compound; space group; method; net spin moment [μB/atom]
rhombohedral NaSb(BO3)2; R-3; DFT-r2SCAN; 0.00
NaPd2AlO6; P-31m; r2SCAN+rVV10; 0.00
NbV2O6; Pmn21; PBE+U; 0.33
α-PbO2-type calcium chloride; -; r2SCAN+rVV10; 0.00
monoclinic Ca7YIr2; Cm; DFT-PBE; 0.00
orthorhombic Cs2AgVS4; Fddd; DFT-r2SCAN; 0.00
monoclinic cesium chromate; C2/m; DFT-r2SCAN; 0.00
quadruple perovskite YCu3Fe4O12; Im-3; r2SCAN+U; 0.00
triclinic ordered PBr0.5Cl3.5; P1; r2SCAN+D4; 0.00
monoclinic KGdCuI5; C2/c; r2SCAN+rVV10; 0.88
monoclinic KTlO; C2/m; rev-vdW-DF2; 0.00
hexagonal hafnium monoxide; P-62m; DFT-r2SCAN; 0.00
cubic germanium dioxide; Pa-3; DFT-HSE06; 0.00
trigonal Mg2BeF6; P312; r2SCAN0; 0.00
triclinic Cr7O12; P-1; r2SCAN+U; 0.95
cubic Rb2HgZnF6; Fm-3m; DFT-r2SCAN; 0.00
monoclinic Hg3In2Te4; C2/c; r2SCAN+rVV10; 0.00
hexagonal lithium selenide; P63mc; DFT-r2SCAN; 0.00
TlNi2Se2; I4/mmm; DFT-PBE; 0.00
HfTiNi6; P-6m2; DFT-r2SCAN; 0.00
monoclinic Li2Ga2O(BO3)2; C2; DFT-HSE06; 0.00
orthorhombic ScCoAl2; Cmcm; DFT-r2SCAN; 0.00
rhombohedral Tl3TcO5; R-3; DFT-r2SCAN; 0.00
monoclinic SiBN2; P21/c; DFT-r2SCAN; 0.00